Simulation summary

r2SCAN+rVV10//rev-vdW-DF2 run on the reaction HCO* → CO* + H* on Co(0001) (remark: not checked against measurements) finished: reaction energy at infinite separation of the adsorbed species = -1.00 eV
optB88-vdW//rev-vdW-DF2 run on SiF* adlayer on Si-terminated ZrSi2(021) (cell axes c < a < b), surface cell area 0.92 nm² (remark: not checked against measurements) finished: coverage-dependent average formation energy per adsorbate, θ = 1.1 nm⁻², relative to HF, SiH4 and H2 in the gas phase = -1.85 eV, coverage-dependent average formation energy per adsorbate, θ = 4.4 nm⁻², relative to HF, SiH4 and H2 in the gas phase = -1.47 eV, coverage-dependent average formation energy per adsorbate, θ = 6.6 nm⁻², relative to HF, SiH4 and H2 in the gas phase = -1.37 eV, coverage-dependent average formation energy per adsorbate, θ = 8.7 nm⁻², relative to HF, SiH4 and H2 in the gas phase = -1.35 eV, coverage-dependent average formation energy per adsorbate, θ = 10.9 nm⁻², relative to HF, SiH4 and H2 in the gas phase = -1.30 eV, coverage-dependent average formation energy per adsorbate, θ = 14.2 nm⁻², relative to HF, SiH4 and H2 in the gas phase = -0.97 eV
transition-state theory on r2SCAN-D4//PBE0-D3(BJ) run on the gas-phase reaction Cu(acac)2 + H2 → CuH(acac) + Hacac, acac: acetylacetonato (remark: not checked against measurements; the saddle lies below the separated products; oxidative addition wasn't searched) finished: log10(k′/s⁻¹), with k′ the pseudo-first-order rate constant at 100 Pa co-reactant and 200 °C = -8.2, log10(k′/s⁻¹), with k′ the pseudo-first-order rate constant at 100 Pa co-reactant and 300 °C = -6.0, log10(k′/s⁻¹), with k′ the pseudo-first-order rate constant at 100 Pa co-reactant and 400 °C = -4.4
r2SCAN+SOC + Boltzmann transport with a constant mean free path run on Y2Au2In (space group P4/mbm, No. 127), r2SCAN lattice parameters and atomic positions (remark: not checked against measurements) finished: transverse ordinary magnetoresistance Δρ/ρ0 (three-axis mean, B × mean free path = 100 T·nm) = 2.1 %, transverse ordinary magnetoresistance Δρ/ρ0 (three-axis mean, B × mean free path = 1000 T·nm) = 49 %, orbital magnetoresistance with field parallel to current (average of three axes, B times mean free path = 100 T nm) = 1.0 %, orbital magnetoresistance with field parallel to current (average of three axes, B times mean free path = 1000 T nm) = 14 %